DFT results

PBEsol+SOC run on monoclinic Mn2GeBr6 (C2/m, no. 12) finished: net spin moment = 1.11 μ_B/atom
PBEsol run on tetragonal Cd3Be2S3Te2 (I-4m2, no. 119) finished: theoretical density = 4.986 g/cm^3, mean NN distance = 2.419 angstrom, lattice constant a = 4.000 angstrom, unit cell dimension c = 29.42 angstrom, Be-site bond length averaged over the 4 nearest neighbours = 2.339 angstrom
MVS run on orthorhombic Ni-Al compound Ni5Al6 (Immm, no. 71), +1% biaxial strain in the (001) plane finished: density of states within about 0.4 eV of the Fermi energy = 0.394 states/eV per atom
M11-L run on trigonal WSi7C8 (P3m1, no. 156) finished: density of states within about 0.4 eV of the Fermi energy = 0.120 states/eV per atom